Simulation summary

PBE run on MnP-type VS finished: total magnetic moment per atom = 0.00 μB/atom